Computed values

formula	symmetry	case	method	remark	result
Ag2 Au1 Mn1 S4	I-42m	-	r2SCAN	-	average DOS within approximately ±0.4 eV of the Fermi level 0.496 states/eV per atom; spin polarisation near the Fermi level 46.95 %; frequency of the highest optical mode at Γ in the computed cell 357.2 cm^-1; maximum site-projected spin moment 3.057 Bohr magnetons
Ca1 Ni3 Si6 Sr2	C2/m	-	TM	-	average DOS within approximately ±0.4 eV of the Fermi level 0.359 states/eV per atom
Ca1 In2 Zn3	P4/mmm	-	r2SCAN	doubtful	average DOS within approximately ±0.4 eV of the Fermi level 0.337 states/eV per atom
Co1 Cu2 Hf1 Se4	I-42m	-	LDA	-	average DOS within approximately ±0.4 eV of the Fermi level 0.620 states/eV per atom; maximum site-projected spin moment 1.832 Bohr magnetons
Hf1 In3 Nb2 Ti6	Cmmm	-	TM	-	average DOS within approximately ±0.4 eV of the Fermi level 1.162 states/eV per atom
Pt1 Ti8 Zn3	C2/m	-	PBEsol	-	average DOS within approximately ±0.4 eV of the Fermi level 0.813 states/eV per atom; G_VRH 52.68 GPa; modulus of elasticity (Hill average) 140.0 GPa; frequency of the highest optical mode at Γ in the computed cell 299.8 cm^-1; mixing enthalpy with respect to I4/mmm Ti2Pt and I4/mmm Ti2Zn -2.784 meV per atom; Poisson's ratio νH in the Hill approximation 0.328
Fe1 Ta1 Te3	P21/m	-	r2SCAN+D3(BJ)+SOC	-	average DOS within approximately ±0.4 eV of the Fermi level 0.500 states/eV per atom; maximum site-projected spin moment 2.693 Bohr magnetons; highest atom-resolved orbital moment mL in absolute value 0.099 Bohr magnetons
Hf1 N6 Ti4 V1	P3m1	-	TPSS	-	average DOS within approximately ±0.4 eV of the Fermi level 0.487 states/eV per atom
Bi2Pd	C2/m	-	LDA	-	average DOS within approximately ±0.4 eV of the Fermi level 0.433 states/eV per atom
Cu3Sn2Pb	R32	on the lattice of Ir3Sn2Pb	HSE06	doubtful	average DOS within approximately ±0.4 eV of the Fermi level 0.301 states/eV per atom
Pd3 Se1 Te1	R3	-	vdW-DF	-	average DOS within approximately ±0.4 eV of the Fermi level 0.501 states/eV per atom; mixing enthalpy with respect to R32 Pd3Te2 and R32 Pd3Se2 -4.486 meV per atom
Ca1 Cd1 Pt2 Y1	C2	-	r2SCAN+SOC	-	average DOS within approximately ±0.4 eV of the Fermi level 0.436 states/eV per atom
Hf4GaGe	I422	-	r2SCAN	-	average DOS within approximately ±0.4 eV of the Fermi level 0.681 states/eV per atom; frequency of the highest optical mode at Γ in the computed cell 234.7 cm^-1
Mo1 Pt3 Se2 Te6	P3m1	-	r2SCAN+rVV10+SOC	-	average DOS within approximately ±0.4 eV of the Fermi level 0.462 states/eV per atom
1T-PdS2	P-3m1	-	r2SCAN+D3(BJ)	-	average DOS within approximately ±0.4 eV of the Fermi level 0.302 states/eV per atom; frequency of the highest optical mode at Γ in the computed cell 333.6 cm^-1
ordered AgBr0.5I1.5	Pm	-	TPSS	-	average DOS within approximately ±0.4 eV of the Fermi level 0.559 states/eV per atom
Co1 Si2	Cmce	-	HSE06	-	average DOS within approximately ±0.4 eV of the Fermi level 0.197 states/eV per atom
Cd1 Ir2 Si1 Sr2	P4mm	-	HSE06	-	average DOS within approximately ±0.4 eV of the Fermi level 0.165 states/eV per atom
Co1 Ni1 Ru2 Y8	P422	-	HSE03	-	average DOS within approximately ±0.4 eV of the Fermi level 0.897 states/eV per atom; frequency of the highest optical mode at Γ in the computed cell 186.1 cm^-1; mixing enthalpy with respect to I422 Y4RuCo and I422 Y4RuNi -1.901 meV per atom
Ti3Cr2Si2C7	R3m	-	r2SCAN	-	average DOS within approximately ±0.4 eV of the Fermi level 0.176 states/eV per atom; spin polarisation near the Fermi level 29.98 %; maximum site-projected spin moment 1.956 Bohr magnetons
Hf1 P2 Sc1	C2/m	-	vdW-DF3-opt2	-	average DOS within approximately ±0.4 eV of the Fermi level 0.345 states/eV per atom
ZrSe	P4/nmm	-	r2SCAN+D3(BJ)	-	average DOS within approximately ±0.4 eV of the Fermi level 0.555 states/eV per atom; frequency of the highest optical mode at Γ in the computed cell 241.3 cm^-1
CeCoGe3	Fmm2	-	HSE06	-	average DOS within approximately ±0.4 eV of the Fermi level 0.559 states/eV per atom
A15 Mo3Al	Pm-3n	-	vdW-DF-cx	-	average DOS within approximately ±0.4 eV of the Fermi level 0.432 states/eV per atom